CsCl-type HfRu, +3% uniaxial strain along [111], other dimensions held by PET-MAD-S 1.6 (machine-learned potential) -> lowest optical phonon frequency at Γ (imaginary shown as negative) 136.7 cm-1
La3VSb5 (P63/mcm) by PET-OMat-S (machine-learned potential) -> lowest optical phonon frequency at Γ (imaginary shown as negative) 38.06 cm-1
KAgMnCl6 (P312) by MACE-MPA-0 (machine-learned potential) -> lowest optical phonon frequency at Γ (imaginary shown as negative) 31.72 cm-1
C₂H₈IN (C2/m), at 1.5 GPa by r2SCAN+D3(BJ) -> lowest optical phonon frequency at Γ (imaginary shown as negative) 36.32 cm-1
Lu₂Mn₂O₃Se₂ (I4/mmm) by PBEsol (remark: not the ground state) -> lowest optical phonon frequency at Γ (imaginary shown as negative) 44.91 cm-1
HfNbCoSi2 (I-4m2) by LDA -> lowest optical phonon frequency at Γ (imaginary shown as negative) -131.9 cm-1
MnCoNi14 (Amm2) by MACE-MPA-0 (machine-learned potential) -> lowest optical phonon frequency at Γ (imaginary shown as negative) 97.17 cm-1
CoPt₃ (Pmmn) by EAM (force field) -> lowest optical phonon frequency at Γ (imaginary shown as negative) 73.08 cm-1
Fe2Pt5Zn (I4/mmm) by MACE-MPA-0 (machine-learned potential) -> lowest optical phonon frequency at Γ (imaginary shown as negative) 71.38 cm-1
CoPt₂Ni₅ (Cmmm) by EAM (force field) -> lowest optical phonon frequency at Γ (imaginary shown as negative) 70.50 cm-1
FeCo₁₅Ni₄ (P4/mmm) by PET-OMat-S (machine-learned potential) -> lowest optical phonon frequency at Γ (imaginary shown as negative) 68.72 cm-1
W₄VB₆ (Cmmm) by PET-MAD-S 1.6 (machine-learned potential) -> lowest optical phonon frequency at Γ (imaginary shown as negative) 95.83 cm-1
In2SSe2 (Immm) by PET-OMat-S (machine-learned potential) -> lowest optical phonon frequency at Γ (imaginary shown as negative) -55.57 cm-1
TaAu2 (Immm) by HSE06 -> lowest optical phonon frequency at Γ (imaginary shown as negative) 82.43 cm-1
GaB₂NP₂ (P3m1) by SevenNet-0 (machine-learned potential) -> lowest optical phonon frequency at Γ (imaginary shown as negative) 95.90 cm-1
C₂H₈Cl₂N₄Te₂Zn (P1̄) by MACE-MPA-0+D3(BJ) (machine-learned potential) -> lowest optical phonon frequency at Γ (imaginary shown as negative) 25.17 cm-1
PuCoC2 (Amm2), +2.25% biaxial strain in the (001) plane, other dimensions held by CHGNet 0.3.0 (machine-learned potential) -> lowest optical phonon frequency at Γ (imaginary shown as negative) 116.8 cm-1
TiFe₂Ga (P4/mmm) by MACE-MPA-0 (machine-learned potential) -> lowest optical phonon frequency at Γ (imaginary shown as negative) 160.5 cm-1
CO2 (Pnma), at 3 GPa by rev-vdW-DF2 (remark: doubtful: the pseudopotential, basis or grid may have caused an error) -> lowest optical phonon frequency at Γ (imaginary shown as negative) -114.0 cm-1
KTlRuF₆ (F4̄3m) by SevenNet-l3i5 (machine-learned potential) -> lowest optical phonon frequency at Γ (imaginary shown as negative) -75.94 cm-1
Co₂NiAl (P4/mmm) by HSEsol -> lowest optical phonon frequency at Γ (imaginary shown as negative) 181.0 cm-1
C₄H₁₀O (P1) by HSE06+D3(BJ) -> lowest optical phonon frequency at Γ (imaginary shown as negative) 42.20 cm-1
LaZnGe (P6₃/mmc) by PET-OMAD-S (machine-learned potential) -> lowest optical phonon frequency at Γ (imaginary shown as negative) 15.15 cm-1
Ru₃Ge (Pm3̄m) by rVV10 (remark: doubtful) -> lowest optical phonon frequency at Γ (imaginary shown as negative) 46.67 cm-1
W₅Mo₄Fe (P4/mmm) by SevenNet-l3i5 (machine-learned potential) -> lowest optical phonon frequency at Γ (imaginary shown as negative) -28.17 cm-1
K₂MnFeC₆N₆ (Fm3̄m) by SevenNet-0 (machine-learned potential) -> lowest optical phonon frequency at Γ (imaginary shown as negative) -45.62 cm-1
CsRbCa₂P₂ (P4mm) by PET-OMat-S (machine-learned potential) -> lowest optical phonon frequency at Γ (imaginary shown as negative) 48.12 cm-1
Sn₅Ge₂Pb₃ (R3m) by MACE-MPA-0 (machine-learned potential) -> lowest optical phonon frequency at Γ (imaginary shown as negative) 16.06 cm-1
ZnSiO3 (Pnma) by PBEsol -> lowest optical phonon frequency at Γ (imaginary shown as negative) 138.1 cm-1, orientationally averaged electronic relative permittivity ε_r,∞ 4.070, lowest photon energy hν with α ≥ 10 μm⁻¹ 5.467 eV, R(589 nm) 11.72 %, RI at 589 nm 2.041, extinction coefficient at 589 nm 0.000; vs measured: ZnSiO3 (amorphous): refractive index = 1.65 (at 589 nm)
Cu₅AgNi₂ (I4/mmm) by PBEsol -> lowest optical phonon frequency at Γ (imaginary shown as negative) 115.9 cm-1
FePdNi (C2/m) by PBEsol -> lowest optical phonon frequency at Γ (imaginary shown as negative) 145.7 cm-1
Ti₂HfVN₄ (R3m) by PET-OMat-S (machine-learned potential) -> lowest optical phonon frequency at Γ (imaginary shown as negative) 107.8 cm-1